Calculated properties

1. Be$_{2}$PoTe (P-4m2): HSE06 hybrid DFT theoretical minimum vertical gap between the valence and conduction bands 2.39 eV
2. Pb$_{2}$HfO$_{6}$ (Pbcn), element: O: r2SCAN meta-GGA formation energy of a surface O vacancy -0.30 eV
3. CsTlBr4 (P21/c): G0W0 with spin-orbit coupling theoretical band gap 3.77 eV
4. BaH2S4 (P21): rev-vdW-DF2 net spin moment 0.00 μ_B/atom
5. Ti$_{3}$N$_{4}$ (Cmmm): r2SCAN meta-GGA density ρ 4.52 g/cm^3, energy above the convex hull of competing phases 202 meV/atom, E$_{coh}$ per atom 6.25 eV per atom, D(E$_{F}$) 0.18 per eV per atom
6. CuMg$_{23}$Cd$_{7}$GaO$_{32}$ (P1): r2SCANh density ρ 4.08 g/cm^3
7. tetragonal Tb$_{2}$Ge$_{2}$O$_{7}$, F$_{O}$ center: the study of a defect in HSE06 (with r2SCAN+rVV10's lattice and size correction) (remark: 4f levels left out) HSE06 acceptor ionisation energy of the defect, measured from the top of the valence band 4.22 eV, deepest defect energy level above the VBM or below the CBM, whichever is closer (DFT-HSE06) 1.62 eV, fluorine donor binding energy below the conduction band edge with the HSE06 hybrid functional 1.62 eV
8. half-Heusler MgPtSb (F-43m): r2SCAN meta-GGA modulus of rigidity 38 GPa, Young's modulus 102 GPa